Simulation summary

At the DFT-PBEsol level, BaFeTeO6 (P312) (remark: doubtful; without LO-TO splitting) shows a top zone-centre optical mode of 668 cm-1. According to DFT-PBEsol, BeCu2SnTe4 (I-4) (remark: without LO-TO splitting) has a top zone-centre optical mode of 440 cm-1. According to PET-OMAD-S (machine-learned potential), cubic Ti3W5 (Im-3m) has a K_0 of 209 GPa. At the DFT-PBEsol level, orthorhombic InAl3PAs3 (Pmm2) (ε = -3% along [010], all other strain components zero) (remark: without LO-TO splitting) shows a top zone-centre optical mode of 426 cm-1.